According to optB86b-vdW, BInO3 (space group R32, no. 155) has a density of 5.30 g/cm3 and an energy relative to competing phases of 84 meV/atom. According to DFT-r2SCAN, SrGa2Br5F (space group P212121) has a volume of 30.6 Å3/atom. At the r²SCAN+rVV10 level, Na3S4V (space group P-421c, no. 114) shows a density of 2.41 g/cm3, an energy relative to competing phases of 19 meV/atom and a cohesion energy of 3.80 eV per atom. At the G0W0 with spin-orbit coupling level, Ba2Na2OPo2 (space group I4/mmm, no. 139) shows a calculated electronic band gap of 2.38 eV. At the DFT-PBEsol level, FNbO2 (space group P-6m2, no. 187) shows an E_form of -2.85 eV per atom. At the DFT-PBEsol level, BaIn6 (space group Cmmm, no. 65) (wavelength: 633, thickness: 10) shows a smallest principal value of ħω_p of 4.85 eV, a reflectance (633 nm) of 76 %, a plasmonic FOM (−Re ε/Im ε) at 633 nm of 0.92, a CIE 1976 lightness (L*) of 89, an a* value of 0.00 and a CIE 1976 colour parameter b* of 3. At the r²SCAN+rVV10, averaged at 300 K level, ReAlSi (space group P4/nmm) shows an avg. m_h* of 0.37 mₑ. At the r²SCAN+rVV10 level, PbAl3Te4 (space group P-3m1) shows an E_form of -0.39 eV per atom.